First-principles data

* cubic Laves phase ZrIr2: r2SCAN compression modulus 266 GPa